Computed values

SevenNet-l3i5 (machine-learned potential) run on Mg3Nb2 (space group R-3m) finished: lowest optical phonon at the zone centre (negative if imaginary) = -50.91 cm⁻¹